DFT results

With r2SCAN+rVV10, we obtain for Fm-3m SrO(100) on I41/a CaMoO4(001) a work of separation of 0.597 J/m², a shortest distance across of 2.62 Å and an interface dipole of -0.359 eV.

With r2SCAN+rVV10 with HSE06 band edges, we obtain for a vertical MoSeTe/PtSSe heterostructure of monolayers an electron barrier from the lower sheet into the upper of 0.397 eV.

Calculations on BaZnO2 (P3121) with r2SCAN yield a density of 5.80 g/cm³, an energy above competing phases of -11 meV/atom and a cohesive energy of 4.56 eV/atom.

Calculations on a film of tetragonal CuAlS₂ (110) on pyrochlore La₂Zr₂O₇ (110) with r2SCAN+rVV10 with HSE06 band edges yield a valence offset (film less substrate) of 1.77 eV and a conduction offset (film less substrate) of -0.642 eV.